- ordered BiSbS₀.₅Se₀.₅Te₂ (Cm, monoclinic), uniaxial strain ε = -2% along [001]: rVV10 volume 32 Å³ per atom